* GdCo2Ga (#51): DFT-r2SCAN ΔH_f -0.32 eV/atom
* CsAg2BiS3 (#14): r²SCAN+rVV10 ΔH_f -0.59 eV/atom
* V7Sn (#139): DFT-r2SCAN ΔH_f -0.06 eV/atom
* Ca7Cu16MnS16 (#164): DFT-r2SCAN ΔH_f -1.02 eV/atom